When YZrPt [Pnma] is calculated with r2SCAN, the optical dielectric constant (real part, 633 nm) is 2.2 and the imaginary relative permittivity (2nk) at 633 nm is 18.